| Compound | System | Functional | Remark | Result |
|---|---|---|---|---|
| ferroelectric Pca21-phase ZrO2 with uncompensated V_O (1.56% of O sites) | Zr32O63 supercell, 0% biaxial strain in the (001) film plane | r2SCAN+rVV10 | - | CN_eff(Zr) 6.6; mean Zr bond length 2.145 Å; CN_eff(O) 3.4; mean O bond length 2.144 Å |
| m-ZrO2 (P21/c) | epitaxially strained to the (011) plane of the polar phase at -3% biaxial strain, in its own lowest-energy orientation | r2SCAN+rVV10 | - | CN_eff(Zr) 6.5; mean Zr bond length 2.138 Å; CN_eff(O) 3.4; mean O bond length 2.141 Å |
| N-doped m-ZrO2 (P21/c), 3.12% of anion sites substituted, with 1.56% compensating O vacancies | epitaxially matched to polar-phase (111) at -2% in-plane biaxial strain, oriented to minimize its own energy, Zr32O61N2 cell | r2SCAN+rVV10 | the monoclinic phase is strongly distorted | CN_eff(Zr) 6.3; mean Zr bond length 2.128 Å; CN_eff(N) 3.6; mean N bond length 2.133 Å; CN_eff(O) 3.3; mean O bond length 2.130 Å |